{"compound": "α-cristobalite SiO2(101) with 4.9 single silanols per nm²", "system": "reaction O-Mg(C5H5)* + H2O + H2O → O-Mg(OH)* + CpH + H2O (co-reactant's ligand exchange; following O-H* + MgCp2 → O-Mg(C5H5)* + CpH; the grafted Mg is bonded to one O and one OH of the surface), 1.63 nm² cell", "method": "r2SCAN+rVV10", "remark": "this method missed its lab check on barriers", "energy barrier measured from the adsorbed state [eV]": 1.16, "apparent barrier referenced to separated reactants [eV]": -0.88, "reverse activation energy from the adsorbed products [eV]": 0.82, "maximum uphill energy along the full pathway through desorption, from any state to any later one [eV]": 1.96}
{"compound": "hydroxylated monoclinic ZrO2(-111) with 4.5×10¹⁴ cm⁻² bridging OH groups", "system": "reaction O-H* + Ti(NMe2)4 → O-Ti(NMe2)3* + HNMe2 (first ligand exchange), 1.33 nm² slab cell", "method": "ωB97M-V//r2SCAN+rVV10", "remark": "r2SCAN+rVV10 missed its lab check on barriers", "energy barrier measured from the adsorbed state [eV]": 0.31, "apparent barrier referenced to separated reactants [eV]": -1.51, "reverse activation energy from the adsorbed products [eV]": 0.31, "maximum uphill energy along the full pathway through desorption, from any state to any later one [eV]": 0.31}
{"compound": "a-Si3N4 surface bearing 4.3 NH2 groups and 4.3 NH groups per nm²", "system": "reaction N-H* + AlMe2(OiPr) → N-AlMe2* + iPrOH (AlMe2(OiPr) = isopropoxodimethylaluminium), lateral cell area: 1.16 nm²", "method": "r2SCAN+rVV10", "remark": "this method missed its lab check on barriers; a lower path may exist; its edge-sharing tetrahedra may be unusually reactive; one patch of a glass that a learned potential made; the slab has a lower form", "reaction barrier from the adsorbed state [eV]": 0.66, "transition-state energy referenced to the reactants at infinite separation [eV]": -1.32}
{"compound": "Ag(111) with 3.5 F per nm² on its terrace", "system": "etch step *AgF + *F → AgF2(g) (the Ag is an adatom, and takes F from the terrace), 1.15 nm² cell", "method": "RPBE//r2SCAN+rVV10", "remark": "not checked against measurements; a lower path may exist", "barrier height [eV]": 0.07, "reverse activation energy from the adsorbed products [eV]": 0.28}
{"compound": "H-passivated Si(001)-(2×1)", "system": "reaction GaCl3(g) + H* → GaCl2* + HCl(g) (exchange with a surface group; the two bonds swap partners) at a surface Ge atom next to Ge, 2.36 nm² slab cell", "method": "ωB97M-V//r2SCAN+rVV10 with a CCSD(T) cluster correction", "remark": "not checked against measurements", "energy barrier measured from the adsorbed state [eV]": 1.29, "apparent barrier referenced to separated reactants [eV]": 0.61, "reverse activation energy from the adsorbed products [eV]": 0.96, "maximum uphill energy along the full pathway through desorption, from any state to any later one [eV]": 1.29}
{"compound": "hydrogen-terminated Si(111) surface with one H atom bonded to each topmost Si", "system": "reaction Si-H* + SiH2(NEt2)2 → Si-SiH2(NEt2)* + HNEt2 (ligand exchange on a hydrogen-ended surface), periodic cell with a 1.15 nm² cross section", "method": "rev-vdW-DF2//r2SCAN+rVV10", "remark": "not checked against measurements", "reaction barrier with respect to the adsorbed initial state [eV]": 0.98, "E(TS) − E(separated reactants) [eV]": 0.38, "reverse activation energy relative to the adsorbed products [eV]": 0.63, "maximum rise in energy from any state to a later one on the full reaction and desorption profile [eV]": 0.98}
{"compound": "bare TiN(100) surface", "system": "reaction IiPr → C9H15N2* + H* (by C-H scission, with the H going to the surface's N; IiPr = 1,3-diisopropylimidazol-2-ylidene), lateral cell area: 1.16 nm²", "method": "rev-vdW-DF2//r2SCAN+rVV10", "remark": "r2SCAN+rVV10 missed its lab check on barriers; crowded by its periodic images", "reaction barrier from the adsorbed state [eV]": 1.12, "transition-state energy referenced to the reactants at infinite separation [eV]": -0.44}
{"compound": "bare Mo(110)", "system": "reaction Mo(PhEt)2 → C16H19Mo* + H* (by C-H scission; Mo(PhEt)2 = bis(ethylbenzene)molybdenum) at a full inhibitor layer of pyridine (bound by pyridine → C5H4N* + ½ H2; 4.6 per nm²), less one molecule per cell,, 1.54 nm² cell", "method": "rev-vdW-DF2//r2SCAN+rVV10", "remark": "not checked against measurements; a spectator ligand has slipped on or left its metal", "reaction barrier from the adsorbed state [eV]": 1.79}
{"compound": "H/Ge(100)-(2×1) with H-Ge-Ge-H dimers", "system": "etch step (*Ge)2(*GeH)GeH + CF2(g) → (*Ge)(*GeH)GeH-CF2-*Ge (CF2 inserting into the Ge-Ge back bond), periodic slab with a lateral area of 1.28 nm²", "method": "HSE06-D3(BJ)//r2SCAN+rVV10", "remark": "r2SCAN+rVV10 missed its lab check on barriers", "activation energy E_a with respect to the adsorbed reactant state [eV]": 0.60, "ΔE‡ measured from the separated reactants [eV]": 0.42, "energy barrier for the reverse reaction [eV]": 1.82, "effective activation energy E_a,eff (greatest rise from any state to any later state) [eV]": 0.60}
{"compound": "amorphous Al2O3 with 7.2 OH per nm²", "system": "reaction O-H* + ZnEt2 → O-ZnEt* + C2H6 (ZnEt2 = diethylzinc), 1.11 nm² cell", "method": "rev-vdW-DF2//r2SCAN+rVV10", "remark": "r2SCAN+rVV10 missed its lab check on barriers; one patch of a glass that a learned potential made; the slab has a lower form", "reaction barrier from the adsorbed state [eV]": 0.43, "transition-state energy referenced to the reactants at infinite separation [eV]": -0.42}
{"compound": "amorphous Y2Si2O7", "system": "reaction Si-O + H2O → Si-OH + H-O of one molecule with one Si-O bond, at one 1.7 Å bond picked for a low product, with the attacked Si bonded to 4 O, and the leaving O to 2 Si and 1 Y at angles of 128° and 139° to the bond", "method": "r2SCAN+rVV10", "remark": "barely checked against measurements; a learned potential made the glass; other bonds change too; probably about 0.2 eV too low, to judge by coupled cluster on molecules; the search is unsure in glasses with a metal; the highest of 3 saddles; the H passes by way of another atom; includes the molecule's move from another atom, where it may react more easily", "activation energy E_a from the lowest-energy pre-reaction state at the bond [eV]": 1.51}
{"compound": "amorphous HfO2 with 6.7 OH/nm²", "system": "reaction HfCp2Cl2 → HfC10H10Cl* + Cl* (HfCp2Cl2 = dichlorobis(cyclopentadienyl)hafnium), lateral cell area: 1.19 nm²", "method": "HSE06-D3(BJ)//r2SCAN+rVV10", "remark": "r2SCAN+rVV10 missed its lab check on barriers; one patch of a glass that a learned potential made; the saddle covers only part of the step", "reaction barrier from the adsorbed state [eV]": 1.33, "transition-state energy referenced to the reactants at infinite separation [eV]": -0.37}
{"compound": "bare GaAs(110) surface", "system": "etch step Cl2(g) → Cl (on 1 As) + Cl (on 1 Ga) (Cl2 breaking its Cl-Cl bond), lateral cell area of 1.35 nm²", "method": "rev-vdW-DF2//r2SCAN+rVV10", "remark": "not checked against measurements; a barrierless path may exist", "activation barrier from the start of the path [eV]": 0.01, "energy of the TS referenced to the separated reactants [eV]": -0.74, "energy barrier for the back reaction [eV]": 1.92}
{"compound": "H-passivated GaN(0001), except at the reaction site", "system": "reaction AlCl3(g) + NH2* → NH(AlCl2)* + HCl(g) (exchange with a surface group; the two bonds swap partners) at a surface Ga atom, H coverage of 3/4 monolayer, adjacent Ga-H group, surface supercell of 1.05 nm²", "method": "HSE06-D3(BJ)//r2SCAN+rVV10", "remark": "not checked against measurements; no saddle was found; the surface rearranged as it relaxed", "energy barrier measured from the adsorbed state [eV]": 2.26, "maximum uphill energy along the full pathway through desorption, from any state to any later one [eV]": 2.26}
{"compound": "bare W(110) slab", "system": "reaction MoOF4 → MoF4* + O* at a full inhibitor layer of acetylacetone (enol) (bound by Hacac → C5H7O2* + ½ H2; 2.7 per nm²), lateral cell area: 1.48 nm²", "method": "rev-vdW-DF2//r2SCAN+rVV10", "remark": "not checked against measurements; from a constrained structure, not a true saddle; the adsorbed precursor is ionized, so this holds only at about one per cell", "reaction barrier from the adsorbed state [eV]": 1.72}